Calculations on the potassium nickel sulfide KNi2S2 in I4/mmm with GGA-PBEsol yield a bulk modulus of 51 GPa.